First-principles data

A nearest-neighbor Ga_{Mg}–F_{O} pair in MgO (Fm-3m) (in the q = 0 charge state) was studied in r²SCAN, where its mean Bader charge per atom for 4 Mg atoms lying 2.3 Å from the defect center equals 1.68 e, its mean Bader charge per atom for 4 O atoms lying 2.6 Å from the defect center equals -1.63 e, its q_Bader(Mg) for one atom 3.1 Å from the defect center equals 1.66 e, its q_Bader(O) for one atom 3.4 Å from the defect center equals -1.60 e and its mean Bader charge per atom for 4 O atoms lying 3.6 Å from the defect center equals -1.67 e.